First-principles data

formula & symmetry & case & functional & remark & result \\
\hline
Au7GaSn2Sb2 & I4/mmm & neutral Ga-on-Au antisite (10-fold site), 24-atom cell & BEEF-vdW & - & density of states within about 0.4 eV of the Fermi energy 0.435 states/eV per atom \\
TiMo$_{2}$NbSe$_{8}$ & Pmm2 & neutral selenium-site vacancy (next to 2 Mo and 1 Ti), 24-atom cell & HSE06 & - & density of states within about 0.4 eV of the Fermi energy 0.293 states/eV per atom \\
IrCuAl$_{2}$ & Fm-3m & neutral antisite copper on the aluminum sublattice, 32-atom cell & r2SCAN & - & density of states within about 0.4 eV of the Fermi energy 0.344 states/eV per atom \\
Ge$_{2}$Si$_{3}$C$_{5}$ & P1 & gallium at the germanium position (next to 1 C), 1 in 8 & GFN1-xTB (tight binding) & - & density of states within about 0.4 eV of the Fermi energy 0.113 states/eV per atom \\
Ba4GeP & P4/mmm & C substituting for P, 1 in 4 & PBEsol & - & density of states within about 0.4 eV of the Fermi energy 0.577 states/eV per atom \\
FeNbF6 & Fm-3m & neutral Fe-on-Nb antisite, 32-atom cell & r2SCAN & doubtful: the run may have ended in a false, metastable or unconverged electronic or spin state & density of states within about 0.4 eV of the Fermi energy 0.460 states/eV per atom; degree of spin polarisation around E$_{F}$ -99.78 % \\
SrYGa & P4/nmm & neutral strontium-site vacancy, 24-atom cell & PBEsol & - & density of states within about 0.4 eV of the Fermi energy 0.888 states/eV per atom \\
D03 Cu$_{3}$Al & - & - & HSE06 & - & density of states within about 0.4 eV of the Fermi energy 0.226 states/eV per atom \\
SrFe$_{2}$OS$_{2}$ & Pmmn & gallium at the iron position, 25% Ga & r2SCAN & not the ground state; doubtful: the average over energy may be far from the value at the Fermi level itself, and can even change the other way & density of states within about 0.4 eV of the Fermi energy 0.291 states/eV per atom \\
Au5Ag2 & P-1 & neutral Au vacancy (next to 3 Ag and 9 Au), 28-atom cell & r2SCAN+D3(BJ)-ATM & - & density of states within about 0.4 eV of the Fermi energy 0.259 states/eV per atom \\
Pt$_{5}$S$_{4}$Se$_{6}$ & P3m1 & - & rVV10 & - & density of states within about 0.4 eV of the Fermi energy 0.244 states/eV per atom; VRH shear modulus G 32.84 GPa; E$_{Hill}$ 81.77 GPa; c$_{11}$ 170.8 GPa; c$_{12}$ 55.18 GPa; c$_{13}$ 33.31 GPa \\
La3PSe2 & Immm & neutral P vacancy, 30-atom cell & TASK & - & density of states within about 0.4 eV of the Fermi energy 0.467 states/eV per atom \\